DFT results

compound, symmetry, experimental value, theory, T_c obtained from the isotropic Eliashberg equations with the r²SCAN functional [K]
Li2Ca3C4, I4/mmm, -, isotropic Eliashberg theory in r2SCAN, 2.9
LiBe2P2, P-3m1, -, isotropic Eliashberg theory in r2SCAN, 5.2
ReTc2C, P-6m2, -, isotropic Eliashberg theory in r2SCAN, 0.8
Hf3NbTc2Ge3, Amm2, -, isotropic Eliashberg theory in r2SCAN, 4.4
BaNb4O6, P4/mmm, -, isotropic Eliashberg theory in r2SCAN, 0.0
LiMg2Al2B10, P6/mmm, -, isotropic Eliashberg theory in r2SCAN, 2.0
LiAu3, Pm-3m, -, isotropic Eliashberg theory in r2SCAN, 0.0
Pt4Hg2Si, P4/mmm, -, isotropic Eliashberg theory in r2SCAN, 0.0
YMgPb, I4/mmm, -, isotropic Eliashberg theory in r2SCAN, 0.0
Sc2ZrS4, Cmmm, -, isotropic Eliashberg theory in r2SCAN, 2.7
Pd2AgAu, I4/mmm, -, isotropic Eliashberg theory in r2SCAN, 0.0
ScCuCd, P-62m, -, isotropic Eliashberg theory in r2SCAN, 0.6
palladium monohydride (PdH), R3m, "PdH (phase not stated): superconducting temperature = 8.8 K (stoichiometric, zero pressure)", isotropic Eliashberg theory in r2SCAN, 30.3
TiRuRhIn, P4/nmm, -, isotropic Eliashberg theory in r2SCAN, 0.0
La2Rh2Au, Cmmm, -, isotropic Eliashberg theory in r2SCAN, 1.6
MgRhTe, F-43m, -, isotropic Eliashberg theory in r2SCAN, 0.6
Ba2Pt, R-3m, -, isotropic Eliashberg theory in r2SCAN, 0.0
RbPtTl, P4/nmm, -, isotropic Eliashberg theory in r2SCAN, 0.0
Zr3HgAl, Cmmm, -, isotropic Eliashberg theory in r2SCAN, 1.0
PdAgH, R3m, -, isotropic Eliashberg theory in r2SCAN, 0.1
Ti4Tc, I4/m, -, isotropic Eliashberg theory in r2SCAN, 8.8
LiYRh4, F-43m, -, isotropic Eliashberg theory in r2SCAN, 17.0
TiReTc2, Fm-3m, -, isotropic Eliashberg theory in r2SCAN, 7.6
Li2CdB2, P-6m2, -, isotropic Eliashberg theory in r2SCAN, 3.2
SrAg2Si2, I4/mmm, -, isotropic Eliashberg theory in r2SCAN, 0.0
Ca3AgAl5, P-3m1, -, isotropic Eliashberg theory in r2SCAN, 0.2
TiNb10Cu, P4mm, -, isotropic Eliashberg theory in r2SCAN, 16.0
TiNb4In, Cmmm, -, isotropic Eliashberg theory in r2SCAN, 4.7